compound & functional & remark & energy difference between substitutional F and the most stable state of F there [eV] & energy of interstitial F above the most favourable F configuration there [eV] \\
\hline
fluorine migration along a Σ5 [001](310) symmetric tilt grain boundary of bcc-W & r²SCAN & this method missed its lab check & 0.33 & 0.00 \\